DFT results

Formula & Space group & Functional & Result \\
\hline
C9H19O5P & P-1 & r2SCAN+rVV10 & average Bader charge of C 0.00 e; average Bader charge of H 0.18 e; average Bader charge of P 3.20 e; average Bader charge of O -1.33 e \\
C8H7Cl2N3S & P-1 & r2SCAN+rVV10 & average Bader charge of C 0.22 e; average Bader charge of H 0.26 e; average Bader charge of N -0.98 e; average Bader charge of S -0.10 e; average Bader charge of Cl -0.25 e \\